Simulation summary

compound; space group; functional; remark; mean clamped-ion dielectric constant; n_avg (long-wavelength limit, mean over directions)
Cd5MgS4Te2; Pmm2; r²SCAN+D3(BJ)-ATM; doubtful; 5.855; 2.420